DFT results

compound; space group; system; functional; remark; result; experiment
Mg2 Te3 Zn1; Cc; temperature: 300; Boltzmann equation in the hybrid HSE06; -; "average lattice thermal conductivity at 300 K from the Boltzmann transport equation (HSE06) 10.67 W m-1 K-1; smallest principal value of the HSE06 BTE lattice thermal conductivity tensor at 300 K 10.19 W m-1 K-1; lattice thermal conductivity anisotropy ratio κ_max/κ_min at 300 K (BTE, HSE06) 1.12; average phonon broadening relative to mode frequency at 300 K from the BTE with the HSE06 hybrid functional 0.90 %"; -
Cs2 Pd2 Sn1; R3̄m; -; r²SCAN+rVV10; the magnetic order is undecided; magnetization M 0.1 Bohr magnetons per atom; -
nickel metavanadate (NiV₂O₆); P4₂/mnm; -; r²SCAN+U; -; calculated lowest direct bandgap 0.83 eV; -
Mn1 Nb1 Pd6; P4/mmm; -; r²SCAN, Reuss's bound at 300 K; -; bulk modulus (Reuss bound) at 300 K calculated with r²SCAN 168.6 GPa; -
Hf1 Ru1; Fd3̄m; -; r2SCAN; -; "maximum magnetic moment on an individual atom 0.94 μB; saturation magnetic polarisation Js 0.23 T; unsigned degree of spin polarisation at EF 22 %; min(E_non-FM) − EFM 48 meV per magnetic atom"; -
Ba1 Mg1 O2; P3₁21; -; an optimally tuned hybrid with spin-orbit coupling; -; calculated Eg 5.7 eV; -
3C-silicon carbide; -; -; r²SCAN+rVV10; -; formation enthalpy -0.3 eV/atom; formation enthalpy -65.3 kJ/mol (β, cubic, 298 K)
Cu2HgGeTe4; I-4; -; r2SCAN; -; B0 51 GPa; -
Fe8Ga; I4/mmm; (101) surface; r2SCAN; -; specific surface energy 2.3 J/m²; -
ordered Hg₀.₇₅Zn₀.₂₅Te; I4̄2m; (001) face; r²SCAN+rVV10; -; specific surface energy 0.3 J/m²; -
stannite CZGS; I4̄2m; -; DD-r²SCANH with spin-orbit coupling; -; calculated Eg 1.6 eV; band gap 2.25 eV (stannite, 300 K, direct)
C3 Hf4 Pd1; R3̄m; -; r2SCAN; -; "density 12.59 g/cm³; ΔE vs. competing phases 52 meV/atom; DOS at the Fermi level 0.37 per eV per atom"; -